Simulation summary

LaYO3 [P6/mmm], (10-11) surface, 8.1 Å film by HSE06 → calculated smallest valence-to-conduction band gap at the same k-point 3.722 eV
monoclinic SnGeIn<sub>4</sub>Te<sub>8</sub> [C2/m], freestanding sheet, 2 ML by HSE06 → calculated smallest valence-to-conduction band gap at the same k-point 0.857 eV
orthorhombic ZnHg<sub>2</sub>S<sub>3</sub> [Cmc2<sub>1</sub>], (100) face, slab thickness = 6.0 Å by HSE06 → calculated smallest valence-to-conduction band gap at the same k-point 2.517 eV
NaIBr3 [P-1] by PBEsol → calculated smallest valence-to-conduction band gap at the same k-point 1.707 eV
monoclinic InHBr [C2/m], (001) face, slab thickness = 4.5 Å by HSE06 → calculated smallest valence-to-conduction band gap at the same k-point 3.726 eV
Al4GaP3As2 [Cm] by HSE06 → calculated smallest valence-to-conduction band gap at the same k-point 1.894 eV
trigonal CdTlSbCl<sub>6</sub> [P312], (11-20) face, slab thickness = 10.2 Å by PBEsol → calculated smallest valence-to-conduction band gap at the same k-point 3.027 eV
Li2SnF6 [P42/mnm], (001) surface, 4.6 Å film by LDA → calculated smallest valence-to-conduction band gap at the same k-point 5.402 eV